DFT results

compound, space group, system, method, remark, E − E(P3m1) [meV per atom]
6H-SiC, P63mc, started as P63mc, DFT (r2SCAN), doubtful: it includes the strain energy of another functional's geometry, -0.33